{"compound": "amorphous Si₀.₉₁Al₀.₀₉O₁.₉₆", "method": "a learned potential", "density [g cm⁻³]": 2.207, "number density [atoms/nm³]": 66.26, "mean cationic coordination number": 3.999}
{"compound": "amorphous Y81Al19 oxide", "method": "r²SCAN", "remark": "a learned potential made the glass", "static dielectric constant": 16.5}